r2SCAN+rVV10 and r2SCAN predicts that hexagonal W₃Se₂S₄ (P6̄m2, no. 187) has a peak center of the strongest Raman line of 350 cm⁻¹, an area percentage of the strongest Raman peak of 43, a Raman scattering efficiency of the most intense mode of 1600 ×10⁻⁹ per cm per sr, a Raman efficiency summed over all modes of 3600 ×10⁻⁹ per cm per sr and an isotropic average of the electronic dielectric tensor of 10.58.
When SiO2 (amorphous) is measured, the electronic permittivity is 2.25. r2SCAN predicts that hexagonal SiO₂ (P6₃22, no. 182) has a peak center of the strongest Raman line of 292 cm⁻¹, an area percentage of the strongest Raman peak of 94, a Raman scattering efficiency of the most intense mode of 34 ×10⁻⁹ per cm per sr, a Raman efficiency summed over all modes of 36 ×10⁻⁹ per cm per sr and an isotropic average of the electronic dielectric tensor of 2.09.
r2SCAN predicts that tetragonal Ag₂BeGeSe₄ (I4̄, no. 82) has a peak center of the strongest Raman line of 204 cm⁻¹, an area percentage of the strongest Raman peak of 46, a Raman scattering efficiency of the most intense mode of 14000 ×10⁻⁹ per cm per sr, a Raman efficiency summed over all modes of 29000 ×10⁻⁹ per cm per sr and an isotropic average of the electronic dielectric tensor of 8.03.
r2SCAN predicts that cubic CuBC₄N₄ (P4̄3m, no. 215) has a peak center of the strongest Raman line of 2286 cm⁻¹, an area percentage of the strongest Raman peak of 36, a Raman scattering efficiency of the most intense mode of 1400 ×10⁻⁹ per cm per sr, a Raman efficiency summed over all modes of 3800 ×10⁻⁹ per cm per sr and an isotropic average of the electronic dielectric tensor of 3.12.